First-principles data

Q: What does transition-state theory on r2SCAN+rVV10 (no better than guessing on published processes) give for the initial uptake of RuO4 after the inhibitor ethanethiol (100 Pa; a full layer wherever it stays) on uncovered TiN(100) compared with amorphous SiO2 having an OH density of 4.1 nm⁻² (precursor at 10 Pa) (remark: this method missed its lab check on sticking probabilities; first steps on ideal surfaces, not a film's selectivity; one patch of a glass that a learned potential made; the limits are for a further step that takes 1 s or no time; the slab has a lower form; this approach missed its lab check on selectivity; uptake on TiN(100) is rough)?
A: The lower bound on log₁₀(r_TiN(100)/r_SiO2) at 150 °C is 11.3, the lower bound on log₁₀(r_TiN(100)/r_SiO2) at 250 °C is 10.0, the lower bound on log₁₀(r_TiN(100)/r_SiO2) at 350 °C is 9.1, the upper limit of lg(R_TiN(100)/R_SiO2) at T = 150 °C is 23.4, the upper limit of lg(R_TiN(100)/R_SiO2) at T = 250 °C is 22.0 and the upper limit of lg(R_TiN(100)/R_SiO2) at T = 350 °C is 21.1.